Simulation summary

According to PBEsol, Tl3WO3F3 (space group R3) has a mean atomic volume of 18.3 Å3/atom.